compound, case, theory, remark, activation energy offset from tantalum self-diffusion by vacancy hopping (migration energy difference minus vacancy binding energy) [eV]
Ge on Ta's site in amorphous Ir45Ta55, mean over sites, PBEsol on r2SCAN geometries, the same calculation in r2SCAN missed its lab check; a learned potential made the glass; some hops end in hardly any well; only 2 sites gave a value; sites were chosen for an easy hop of the host's atom, 0.12